First-principles data

Task: estimate the r2SCAN meta-GGA result for orthorhombic CaRh5Sb2 [Immm].
Answer: width of hyperbolic range 0.00 eV and mean interband ε2 from 800 to 2500 nm 39